Computed values

Calculations on the reaction O-H* + WF6 → O-WF5* + HF on SiOCH, modeled as methylated amorphous SiO2 with 2.8 Si-CH3 and 1.4 OH per nm² (1.45 nm² supercell, gas pressure 10 Pa) with transition-state theory on HSE06-D3(BJ)//r²SCAN+rVV10 (remark: r2SCAN+rVV10 missed its lab check on sticking probabilities; one patch of a glass that a learned potential made; the slab may have a lower form) yield an activation energy of the reaction from the adsorbed state, from the local Arrhenius slope at 250 °C of 0.92 eV, a log10(k/s⁻¹) from the adsorbed state at 250 °C of 2.3, a log10 of the backward rate constant (s⁻¹) at 250 °C of 2.9 and a log10 of the fraction of impinging molecules that react at 250 °C of -8.8.